DFT results

HSE run on CuNCO [Cm], +2.4% uniaxial strain along [010] finished: conduction-band effective mass = 1.33 m_0